Calculated properties

compound & symmetry & case & theory & remark & result \\
\hline
H-terminated Si0.5Ge0.5(100)-(2×1) surface with one H per dimer atom & - & etch step (*Ge)2SiF2 + HF(g) → (*Ge)SiF3 + *GeH (HF breaking the Si-Ge back bond; once the site has reacted with 1 HF), Si site with initial d(Si–F) = 1.60, 1.60 Å and d(Si–Ge) = 2.37, 2.37 Å, 1.22 nm² supercell & ωB97M-V//r2SCAN+rVV10 & r2SCAN+rVV10 missed its lab check on barriers; a lower path may exist; one random arrangement of the alloy & barrier height measured from the adsorbed state 1.67 eV; apparent activation barrier relative to the separated reactants 1.39 eV; activation energy of the reverse reaction 2.54 eV \\
CaAuCd & Pnma, no. 62 & at the r2SCAN equilibrium geometry, lattice constants ordered b < a < c & r2SCAN + Boltzmann transport with a constant mean free path & this method missed its lab check; a component's sign depends on the scattering that is assumed; the bands' parts of the mean Hall coefficient nearly cancel, so unequal scattering could change even its sign & ordinary RH (B ∥ a, B → 0, 295 K) 3.04 ×10⁻¹⁰ m³/C; low-field ordinary Hall constant at 295 K for a field applied along the b direction (positive if hole-like) -2.13 ×10⁻¹⁰ m³/C; ordinary Hall resistivity per unit field ρH/B at 295 K for weak B along c (negative for electron-like conduction) 1.43 ×10⁻¹⁰ m³/C; orientationally averaged weak-field ordinary Hall coefficient at 295 K 0.778 ×10⁻¹⁰ m³/C \\